Computed values

DFT (LDA) predicts that a neutral vacant Ge site (Va_Ge) in GeSi7 (C2/m, #12) (simulation box of 32 atoms) (remark: doubtful: the cell, or its vacuum, may be too small for this result) has a theoretical largest gap near EF of 0.420 eV and a theoretical electronic gap between occupied and empty levels of 0.420 eV.

PET-MAD-S 1.6 (machine-learned potential) gives Ag2SbPS6 (Cm) an arithmetic mean of the Voigt and Reuss shear moduli of 7.79 GPa, a Young's modulus E in the Hill approximation of 20.11 GPa, a highest Γ-point phonon frequency of the simulation cell of 591.1 cm-1, a Poisson's ratio (Hill) of 0.290, an isotropic aggregate VP of 2.588 km s⁻¹ and a transverse wave speed cT in a polycrystalline solid of 1.407 km s⁻¹.

DFT-PBE gives a neutral Pt vacancy in PtPdSi (F-43m) (24-atom cell) a N(E) within ~0.4 eV of EF of 0.419 states/eV per atom.

DFT (r2SCAN) gives Zr on the Y site (Zr_Y) in spinel Y2ZnSe4 (25% Zr-doped) (remark: doubtful: the moment doesn't fit the electron count, so bands are partly filled on this k-mesh) a theoretical largest gap near EF of 0.296 eV and a theoretical electronic gap between occupied and empty levels of 0.000 eV.

PBE+D3(BJ) gives a (100)-oriented surface of potassium tetrafluoroaluminate (KAlF4) (I-4m2, #119) (11.0 Å thick) a theoretical minimum direct energy gap of 6.314 eV.

PET-OMAD-S+D3(BJ) (machine-learned potential) gives WPBr (R3m, #160) a minimum optical phonon frequency ω_min at the Γ point (imaginary modes negative) of 166.4 cm-1.

DFT-PBEsol predicts that a (100)-oriented surface of Ag2NiSn (P4/nmm, #129) (6.3 Å thick) has a surface energy σ of 1.12 J/m^2.

PBE+D3(BJ) gives a 2D sheet of zirconium ditelluride (ZrTe2) (P-3m1, #164) (1L) an average nearest-neighbor distance of 2.898 Å, a thickness excluding van der Waals radii of 3.671 Å and a length of lattice vector a of 3.884 Å.

DFT (r2SCAN) predicts that Cs2Pb2I5Br (I4/mmm) has a CBM effective mass of 0.18 m₀.

rVV10 gives PbGeSi6C6Sn2 (Pm, #6) a N(E) within ~0.4 eV of EF of 0.165 states/eV per atom.

DFT-PBEsol gives a film with its surfaces parallel to the (10-10) planes of TiMoN2 (thickness ~7 Å, C replacing the outermost N atoms) a work function of 4.51 eV.

DFT (LDA) predicts that Sc2InAlGaN5 (C2/m, #12) has an orientationally averaged effective hole mass (harmonic average) of 0.676 m₀.